At the HSE06 level, N on O's site next to Nb on Hf's site in monoclinic HfO2 in P21/c (charge -1, spin 1/2, on the O site with 4 Hf at a mean 2.20 Å, about C1 symmetry, nucleus: O with 3 Hf at 2.14 to 2.21 Å and 1 Nb at 2.19 Å, 2.19 Å from the atom with the most spin) shows a principal ¹⁷O hyperfine value (smallest in size) of 3.85 MHz, a principal ¹⁷O hyperfine value (middle in size) of 6.25 MHz, a principal ¹⁷O hyperfine value (largest in size) of -7.95 MHz and a core-polarization part of the isotropic ¹⁷O hyperfine coupling of 1.81 MHz. At the HSE06 level, a Sc-for-Zr substitution adjacent to a H interstitial in monoclinic ZrO2 in P21/c (charge +1, spin 1/2, about C1 symmetry, nucleus: O with 2 Zr at 2.18 to 2.21 Å and 1 Sc at 2.27 Å, with the most spin) (remark: a lower, rearranged state exists) shows a principal ¹⁷O hyperfine value (smallest in size) of 76.9 MHz, a principal ¹⁷O hyperfine value (middle in size) of 77.1 MHz, a principal ¹⁷O hyperfine value (largest in size) of -287 MHz and a core-polarization part of the isotropic ¹⁷O hyperfine coupling of 103 MHz.